Simulation summary

According to HISS, a Si dangling bond (backed by two Si and one O) near the interface of HfO2/SiO2 on Si(001) (model 2) (0.5 Å into the Si from interface 1, the upper (001) face of Si against SiO2, total charge 0, reaction: Si• + NH3 → Si-NH2 + H) (remark: one path at one site in one model; the bonds that change differ from those named; the released atom ends up bonded, not free; not checked against measurements) has an energy of the transition state relative to the neutral dangling bond alone and NH3 in the gas of 0.16 eV and an energy of the final state relative to the neutral dangling bond alone and NH3 in the gas of -1.55 eV.
According to LC-ωPBE, a Si dangling bond back-bonded to three O atoms near the SiO$_2$/Si(110) interface (4.3 Å into the amorphous SiO2 from interface 2, total charge 0, reaction: Si• + NH3 → Si-NH2 + H) (remark: one path at one site in one model; the bonds that change differ from those named; an end point may not be fully relaxed; not checked against measurements) has an energy of the transition state relative to the neutral dangling bond alone and NH3 in the gas of 0.48 eV and an energy of the final state relative to the neutral dangling bond alone and NH3 in the gas of -0.02 eV.
According to LC-ωPBE, a Ge•(Si₂Ge) dangling bond near the relaxed Si$_{0.25}$Ge$_{0.75}$(001)/SiO$_2$ boundary (1.4 Å into the Si0.25Ge0.75 from interface 1, total charge 0, reaction: Ge• + NH3 → Ge-NH2 + H) (remark: one path at one site in one model; the bonds that change differ from those named; the released atom ends up bonded, not free; an end point may not be fully relaxed; not checked against measurements) has an energy of the transition state relative to the neutral dangling bond alone and NH3 in the gas of 2.06 eV.